First-principles data

At the HISS level, Al<sub>Zn</sub>-V<sub>O</sub> in indium gallium zinc oxide (InGaZnO<sub>4</sub>) (P2/m) (cation-ordered model, O sublattice site surrounded by 2 Ga + 2 Zn at 2.03 Å on average, spin moment 1 μB at charge +2 and 0 μB at charge +1, higher-energy local minimum at charge +2) (remark: one charge is never the lowest (negative U); the pair isn't bound at some charges; such values missed their lab check) shows a relaxation energy in charge state +2, from the equilibrium geometry of charge state +1 of 1.46 eV, a Huang–Rhys factor S for relaxation in charge state +2 from the geometry of charge state +1 of 69, a ħΩ (charge +2, +2/+1 configuration coordinate) of 18 meV, a relaxation energy in charge state +1, from the equilibrium geometry of charge state +2 of 1.32 eV, a Huang–Rhys factor S for relaxation in charge state +1 from the geometry of charge state +2 of 57 and a ħΩ (charge +1, +2/+1 configuration coordinate) of 20 meV.